formula; space group; functional; remark; ΔEf [eV/atom]
Ge6Se5Te; No. 12; DFT-PBEsol; -; -0.22
Cd3MgS3Se; No. 42; SCAN+rVV10; doubtful: it includes the strain energy of another functional's geometry; -0.91